Compound; Space group; System; Functional; Remark; Result
orthorhombic-I ZrO2; Pbca; (001) plane strained biaxially by +1.6%; DFT (r2SCAN); -; "direction-averaged hole mass mh (harmonic mean) 1.799 m₀; ⟨σ∥⟩ (tension positive) 6.382 GPa"
monoclinic ScBr2I; C2/m; -; DFT (LDA); doubtful; direction-averaged hole mass mh (harmonic mean) 0.769 m₀